First-principles data

Cl<sub>3</sub>Na (space group R-3m, no. 166) | PBEsol | unit-cell parameter c 21.23 Å | density 1.839 g cm⁻³ | avg. NN distance r<sub>NN</sub> 2.410 Å | shortest bond length from Cl to its first coordination sphere 2.273 Å | longest Cl bond length in the first coordination shell 2.273 Å